Simulation summary

formula; space group; system; method; remark; substitution energy [eV]
rutile VO2; -; substitutional Lu on the vanadium site, 1/8 substitution; GGA-PBEsol; -; -1.83
Ca2Pd6Ga; C2/m; In substituting for Pd (11-fold site), 1 in 24; r2SCAN+SOC; doubtful: it includes the strain energy of another functional's geometry; -0.31
Zr10Si7; P-31m, No. 162; substitutional Ga on the Si site (6-fold site), 1/21 substitution; r2SCAN meta-GGA; -; 0.93
Pb3Sn2S2Se3; R3m; Te substituting for S (next to 6 Pb), 1 in 8; PET-OMat-S (machine-learned potential); -; 0.50
Sb4Te3; C2/m, No. 12; substitutional Mo on the Sb site (site 4 of 4), 1/24 substitution; r2SCAN+rVV10; doubtful: it includes the strain energy of another functional's geometry; 0.42
CdIn2O4; I4_1/amd, No. 141; substitutional Nb on the Cd site, 1/4 substitution; HSE06 hybrid DFT; doubtful: it includes the strain energy of another functional's geometry; 0.31
CaSnF6; Fm-3m, No. 225; substitutional Si on the Sn site, 1/4 substitution; BEEF-vdW; doubtful: it includes the strain energy of another functional's geometry; -2.86
PtNi3Si2; P4mm, No. 99; substitutional Ge on the Si site (next to 5 Ni and 4 Pt), 1/8 substitution; HSE06 hybrid DFT; -; 0.78
Mg3Cd3S2Se4; P3m1, No. 156; substitutional Br on the S site (next to 4 Mg), 1/8 substitution; GAM; doubtful: it includes the strain energy of another functional's geometry; 1.13
Cu2B2S3Se; C2, No. 5; substitutional Pd on the Cu site, 1/8 substitution; optPBE-vdW; doubtful: it includes the strain energy of another functional's geometry; 0.89
GdTaO4; P2/c; Re substituting for Ta, 1 in 4; r2SCAN meta-GGA; doubtful: it includes the strain energy of another functional's geometry; 6.17
KN2O2SF5; P21/m; P substituting for N (2-fold site), 1 in 8; BLYP; doubtful: it includes the strain energy of another functional's geometry; -0.96
In2Si2O7; Fd-3m; Te substituting for In, 1 in 8; r2SCAN+rVV10; -; 5.74
LaGa6; P4/nbm, No. 125; substitutional Ge on the Ga site (5-fold site), 1/24 substitution; DFT-LDA; doubtful: it includes the strain energy of another functional's geometry; -0.01
V2GaC; P6_3/mmc, No. 194; substitutional Se on the C site, 1/8 substitution; r2SCAN+SOC; doubtful: it includes the strain energy of another functional's geometry; 4.06
Y2FeIr4P3; P-4m2, No. 115; substitutional Ni on the Fe site, 1/4 substitution; r2SCAN meta-GGA; -; -0.03
Ca5MgGa2; Fmmm; Sr substituting for Ca (14-fold site), 1 in 20; PET-OMat-S (machine-learned potential); -; 0.22
Sr2Au5Al5; Pmmm, No. 47; substitutional Ag on the Au site (next to 6 Al), 1/10 substitution; MACE-MPA-0 (machine-learned potential); -; 0.68
Mg2YSi2; P2/m, No. 10; substitutional Sb on the Si site, 1/12 substitution; PET-MAD-S 1.6 (machine-learned potential); -; 0.29
ordered In0.5Al0.5P; Pm, No. 6; substitutional C on the P site (site 1 of 6), 1/12 substitution; vdW-DF3-opt1; -; 2.93
CsScS2; R3m; N substituting for S (site 2 of 2), 1 in 14; GGA-PBEsol; -; 3.25
MgScZnIn; F-43m, No. 216; substitutional Li on the Mg site, 1/8 substitution; HSE06 hybrid DFT; -; -0.53
V5MoSi2; P-4m2, No. 115; substitutional Zr on the vanadium site (site 1 of 2), 1/20 substitution; AM05; doubtful: it includes the strain energy of another functional's geometry; 1.42
Ni6AuIn4Bi; P-6m2, No. 187; substitutional Pb on the In site (site 2 of 3), 1/12 substitution; BEEF-vdW; -; 0.42